Simulation summary

* a shorted capacitor of tetragonal (P4mm) BaTiO3 (001) between Au(001) electrodes, 17 cation planes thick, ending in TiO2, fcc Au strained to fit the film, abrupt single-domain model: r²SCAN+rVV10 (remark: not checked against measurements; carriers spilled into the film in r2SCAN+rVV10, so barriers and fields reflect a pinned band edge, not the interface) out-of-plane polarization in the film's middle as a share of the bulk's 58 %
* Al(111)/wz-Al₀.₆₇Sc₀.₃₃N(0001)/Al(111) heterostructure under short-circuit conditions, 8 cation planes thick, ordered alloy with zigzag chains of the rarer cation, fcc Al strained to fit the film, abrupt single-domain model, with 1/3 F added for each outermost cation at its top interface, polarized away from the top interface: r²SCAN+rVV10 (remark: not checked against measurements; an electrode reconstructed) out-of-plane polarization in the film's middle as a share of the bulk's 96 %
* short-circuited Ru(0001)/Pca2_1-Hf₀.₅Zr₀.₅O₂(111)/Ru(0001) heterostructure, 6 cation monolayers, chemically ordered, hcp Ru epitaxially strained to the film, sharp interfaces, monodomain, P referenced to Fm-3m fluorite, 1/2 ML O added at the top interface (1 ML = one per outermost cation), P pointing up: r²SCAN+rVV10 (remark: not checked against measurements) out-of-plane polarization in the film's middle as a share of the bulk's 122 %
* tetragonal (P4mm) BaTiO₃(001) sandwiched between short-circuited Pt(001) electrodes, TiO₂-terminated film of 17 cation planes under -2% biaxial strain, fcc Pt electrodes coherently strained to the film, sharp interfaces, monodomain: r²SCAN+rVV10 (remark: not checked against measurements; carriers spilled into the film in r2SCAN+rVV10, so barriers and fields reflect a pinned band edge, not the interface) out-of-plane polarization in the film's middle as a share of the bulk's 87 %
* short-circuited NiSi₂(110)/wurtzite AlN(0001)/NiSi₂(110) capacitor, 8 cation monolayers, fluorite-structured NiSi₂ epitaxially strained to the film, atomically sharp interfaces, single domain: r²SCAN+rVV10 (remark: not checked against measurements; an electrode reconstructed) out-of-plane polarization in the film's middle as a share of the bulk's 101 %
* shorted thin-film capacitor of wurtzite-structured GaN(0001) with O-terminated IrO₂(101) as top and bottom electrodes, 8 cation monolayers, rutile-phase IrO₂ epitaxially strained to the film, monodomain: r²SCAN+rVV10 (remark: not checked against measurements; the electrode is strained by up to 5.6%; an interface reacted) out-of-plane polarization in the film's middle as a share of the bulk's 101 %
* RuAl(110)/FE-Hf₀.₅Zr₀.₅O₂(001) (Pca2_1)/RuAl(110) junction at zero bias (short circuit), t_FE = 8 cation layers, ordered alloy, RuAl (CsCl type) strained to match the FE, single domain, abrupt electrode/FE interfaces, P = 0 for cubic fluorite: r²SCAN+rVV10 (remark: not checked against measurements) out-of-plane polarization in the film's middle as a share of the bulk's 100 %
* a shorted capacitor of polar (Pca21) Hf0.5Zr0.5O2 (111) between V-ended VN(111) electrodes, 6 cation planes thick, ordered alloy, rock-salt VN strained to fit the film, abrupt single-domain model, polarization counted from cubic fluorite: r²SCAN+rVV10 (remark: not checked against measurements; the electrode is strained by up to 6.9%; an electrode reconstructed) out-of-plane polarization in the film's middle as a share of the bulk's 101 %
* a shorted capacitor of polar (Pca21) HfO2 (001) between Mo-ended MoN(0001) electrodes, 8 cation planes thick, NiAs-type MoN strained to fit the film, abrupt single-domain model, polarization counted from cubic fluorite: r²SCAN+rVV10 (remark: not checked against measurements; the electrode is strained by up to 5.7%) out-of-plane polarization in the film's middle as a share of the bulk's 108 %
* short-circuited W(110)/Pca2_1-Hf₀.₅Zr₀.₅O₂(001)/W(110) heterostructure, thickness 8 cation layers, ordered alloy, bcc-W strained to the film's in-plane lattice, single domain, abrupt interfaces, cubic fluorite as the polarization reference, top interface enriched by 1/2 F per outermost cation, polarization pointing down: r²SCAN+rVV10 (remark: not checked against measurements) out-of-plane polarization in the film's middle as a share of the bulk's 110 %
* shorted thin-film capacitor of wurtzite-structured AlN(0001) with Si-terminated CoSi₂(001) as top and bottom electrodes, 8 cation monolayers, fluorite-structured CoSi₂ epitaxially strained to the film, atomically sharp interfaces, single domain: r²SCAN+rVV10 (remark: not checked against measurements; an electrode reconstructed) out-of-plane polarization in the film's middle as a share of the bulk's 102 %
* PbZr₀.₅Ti₀.₅O₃(001) slab in the tetragonal P4mm phase between two O-terminated RuO₂(101) contacts held at equal potential, 11 cation planes thick, ending in PbO, ordered alloy, rutile RuO2 strained to fit the film, single domain: r²SCAN+rVV10 (remark: not checked against measurements; the electrode is strained by up to 5.5%; an interface reacted) out-of-plane polarization in the film's middle as a share of the bulk's 88 %
* a shorted capacitor of polar (Pca21) Hf0.5Zr0.5O2 (001) between Ni(110) electrodes, 8 cation planes thick, ordered alloy, fcc Ni strained to fit the film, abrupt single-domain model, polarization counted from cubic fluorite: r²SCAN+rVV10 (remark: not checked against measurements) out-of-plane polarization in the film's middle as a share of the bulk's 116 %
* shorted thin-film capacitor of wurtzite-structured Al₀.₆₇Sc₀.₃₃N(0001) with Ti-terminated TiC(111) as top and bottom electrodes, ferroelectric: 8 cation layers, single domain, ordering: zigzag minority-cation chains, electrodes: rock-salt TiC strained to the ferroelectric, interfaces: abrupt: r²SCAN+rVV10 (remark: not checked against measurements; the electrode is strained by up to 7.1%; a band edge is near the Fermi level in r2SCAN+rVV10, so carriers may spill into the film) out-of-plane polarization in the film's middle as a share of the bulk's 98 %
* a shorted capacitor of wurtzite AlN (0001) between Ta-ended TaC(111) electrodes, 8 cation planes thick, rock-salt TaC strained to fit the film, abrupt single-domain model: r²SCAN+rVV10 (remark: not checked against measurements) out-of-plane polarization in the film's middle as a share of the bulk's 98 %
* shorted thin-film capacitor of wurtzite-structured Al₀.₆₇Sc₀.₃₃N(0001) with Ti-terminated TiN(111) as top and bottom electrodes, 8 cation planes thick, ordered alloy with zigzag chains of the rarer cation, at -1% biaxial strain, rock-salt TiN strained to fit the film, abrupt single-domain model: r²SCAN+rVV10 (remark: not checked against measurements; the electrode is strained by up to 6.5%) out-of-plane polarization in the film's middle as a share of the bulk's 105 %